First-principles data

According to HSE06, SmHIBr (space group R3m, #160) (remark: 4f levels left out) has a theoretical minimum direct band gap of 4.28 eV, a theoretical electronic band gap E_g with SOC included of 3.83 eV and a theoretical SOC-corrected minimum direct gap of 4.05 eV.
According to HSE06, CsPaBr4 (space group C2/m) has a theoretical minimum direct band gap of 1.79 eV.
At the HSE06 level, BeSeO3 (space group Pbca, #61) shows a theoretical minimum direct band gap of 6.31 eV and a theoretical electronic band gap E_g with SOC included of 6.17 eV.
At the r²SCAN+rVV10 level, Na2MgZr2Se6 (space group C2/m, #12) shows a theoretical minimum direct band gap of 1.75 eV.
According to HSE06, Cs2CoVS4 (space group Fddd, #70) has a theoretical minimum direct band gap of 1.65 eV.
According to HSE06, RbLiCeBr6 (space group P-31c, #163) has a theoretical minimum direct band gap of 2.69 eV, a theoretical electronic band gap E_g with SOC included of 2.44 eV and a theoretical SOC-corrected minimum direct gap of 2.44 eV.
According to HSE06, Rb2NaScCl6 (space group Fm-3m) has a theoretical minimum direct band gap of 5.54 eV and a theoretical electronic band gap E_g with SOC included of 5.52 eV.
According to HSE06, MoPO4 (space group Cmcm, #63) has a theoretical minimum direct band gap of 3.68 eV.
According to HSE06, Tl2Pb3US6 (space group C2/m, #12) has a theoretical minimum direct band gap of 2.07 eV.
According to HSE06, RbKCdPb (space group Ama2, #40) has a theoretical minimum direct band gap of 0.60 eV, a theoretical electronic band gap E_g with SOC included of 0.38 eV and a theoretical SOC-corrected minimum direct gap of 0.67 eV.
According to r²SCAN+U, Na3SmMn3O3(AsO4)3 (space group P63/m, #176) (remark: 4f levels left out) has a theoretical minimum direct band gap of 1.66 eV.
According to HSE06, Cs3Ag2CdF9 (space group P-3m1, #164) has a theoretical minimum direct band gap of 0.41 eV.